{"formula": "TmNiP", "sg": "F-43m", "xc": "PET-OMat-S (machine-learned potential)", "formation energy per atom [eV per atom]": -1.0}
{"formula": "ordered Si0.5Ge0.125Sn0.375", "sg": "Cmm2, #35", "case": "(001) biaxial strain, ε = -0.8%", "xc": "PBEsol", "density of states N(E) averaged over approximately EF ± 0.2 eV [states/eV per atom]": 0.049, "ΔE vs. the undeformed cell [meV/atom]": 1.220, "mean in-plane normal stress in the tension-positive convention [GPa]": -0.889}